Computed values

According to DFT-HSE06, a (101) slab of tetragonal Mo4Rh5Zn (space group P4/mmm) (film 5.4 angstroms in thickness) (remark: doubtful: it includes the strain energy of another functional's geometry) has a surface energy of 2.77 J/m².

According to HISS, a (100) slab of tetragonal YFe4Si2 (space group P4_2/mnm) (film 10.5 angstroms in thickness) (remark: doubtful: it includes the strain energy of another functional's geometry) has a surface energy of 1.99 J/m².

According to TM, the (100) surface of IrNiSi (space group P4/nmm) (12.2 Å film) has a surface energy of 2.63 J/m².

At the BLYP+D3 level, the (100) surface of LiCl2 (space group P-1) (10.5 Å film) (remark: doubtful: it includes the strain energy of another functional's geometry) shows a surface energy of 0.26 J/m².

At the r2SCAN+SOC level, a (11-20) slab of rhombohedral Ba2SeTe (space group R-3m) (film 14.3 angstroms in thickness) (remark: doubtful: it includes the strain energy of another functional's geometry) shows a surface energy of 0.60 J/m².

According to DFT-PBEsol, a (10-10) slab of hexagonal CrRh5 (space group P-62m) (film 12.0 angstroms in thickness) has a surface energy of 3.11 J/m².

At the DFT (LDA) level, the (010) surface of Y2ScZr3N6 (space group C2/m) (9.8 Å film) (remark: doubtful: it includes the strain energy of another functional's geometry) shows a surface energy of 2.81 J/m².

At the DFT-r2SCAN level, a (110) slab of monoclinic Zr8C3N2 (space group C2/m) (film 16.7 angstroms in thickness) shows a surface energy of 2.16 J/m².

At the DFT (LDA) level, the (100) surface of NaLiZnO2 (space group C2/m) (21.1 Å film) (remark: doubtful: it includes the strain energy of another functional's geometry) shows a surface energy of 0.58 J/m².

At the r2SCAN+D3(BJ) level, the (10-10) surface of MgTiN2 (space group R-3m) (6.1 Å film) shows a surface energy of 4.30 J/m².

At the DFT-PBEsol level, a (101) slab of tetragonal MgCeSn2 (space group I-42m) (film 13.5 angstroms in thickness) shows a surface energy of 1.02 J/m².

According to r2SCAN+rVV10, the (010) surface of Ti2CoNiSi2 (space group Pmc21) (13.8 Å film) has a surface energy of 3.02 J/m².

At the SOGGA level, a (100) slab of orthorhombic Ti3Ta (space group Imm2) (film 7.0 angstroms in thickness) (remark: doubtful: it includes the strain energy of another functional's geometry) shows a surface energy of 2.37 J/m².

At the DFT-PBEsol level, a (100) slab of tetragonal Co3NiCu3 (space group I4mm) (film 5.0 angstroms in thickness) shows a surface energy of 2.29 J/m².

According to vdW-DF-cx, a (100) slab of orthorhombic strontium selenite (SrSeO3) (space group Pnma) (film 12.5 angstroms in thickness) (remark: doubtful: it includes the strain energy of another functional's geometry) has a surface energy of 0.50 J/m².

At the SevenNet-0 (machine-learned potential) level, a (110) slab of tetragonal Sr4ZnIn (space group P4/mmm) (film 8.4 angstroms in thickness) shows a surface energy of 0.27 J/m².

At the HISS level, a (100) slab of orthorhombic Ca2ZrO4 (space group Pbam) (film 11.4 angstroms in thickness) (remark: doubtful: it includes the strain energy of another functional's geometry) shows a surface energy of 1.51 J/m².

According to SevenNet-l3i5 (machine-learned potential), a (100) slab of tetragonal VPd7 (space group I4/mmm) (film 3.9 angstroms in thickness) has a surface energy of 1.31 J/m².

At the r2SCAN+SOC level, a (10-10) slab of trigonal MgLaPd2Ge2 (space group P-3m1) (film 11.2 angstroms in thickness) shows a surface energy of 1.44 J/m².

At the HSE12s level, a (10-10) slab of trigonal Rb2LiTiCl6 (space group P-3m1) (film 12.1 angstroms in thickness) shows a surface energy of 0.09 J/m².

At the WC level, a (100) slab of orthorhombic TiCoGeSi (space group Pmn2_1) (film 5.7 angstroms in thickness) (remark: doubtful: it includes the strain energy of another functional's geometry) shows a surface energy of 1.63 J/m².

At the HISS level, the (10-10) surface of D019 WIr3 (space group P63/mmc) (19.0 Å film) (remark: doubtful: it includes the strain energy of another functional's geometry) shows a surface energy of 3.53 J/m².

According to DFT-r2SCAN, a (010) slab of monoclinic Ba2ZnSn (space group P2_1/m) (film 7.2 angstroms in thickness) has a surface energy of 0.56 J/m².

According to MACE-MPA-0 (machine-learned potential), the (100) surface of SrCo2Ga5 (space group Immm) (4.0 Å film) has a surface energy of 0.95 J/m².

According to PET-OMAD-S (machine-learned potential), a (110) slab of monoclinic Hf4ZrC2N3 (space group C2/m) (film 9.1 angstroms in thickness) has a surface energy of 3.32 J/m².

At the DFT-PBEsol level, a (11-20) slab of hexagonal Hf4C2AsSe (space group P-6m2) (film 5.1 angstroms in thickness) shows a surface energy of 2.39 J/m².

At the DFT-PBEsol level, a (10-10) slab of hexagonal EuCdSn (space group P6_3mc) (film 8.5 angstroms in thickness) shows a surface energy of 1.11 J/m².

At the DFT-r2SCAN level, a (110) slab of monoclinic Ag8In3 (space group C2/m) (film 11.2 angstroms in thickness) shows a surface energy of 0.92 J/m².

According to r2SCAN+D3(BJ), a (100) slab of monoclinic CdHgZnS3 (space group P2_1) (film 6.0 angstroms in thickness) has a surface energy of 0.51 J/m².

At the DFT-HSE06 level, the (10-10) surface of Pb6STe5 (space group P-3m1) (7.8 Å film) shows a surface energy of 0.31 J/m².

According to DFT-r2SCAN, a (010) slab of orthorhombic InAlN2 (space group Pna2_1) (film 10.0 angstroms in thickness) has a surface energy of 1.96 J/m².

According to DFT-r2SCAN, the (11-20) surface of Mg2Y3In (space group P-3m1) (10.6 Å film) has a surface energy of 1.07 J/m².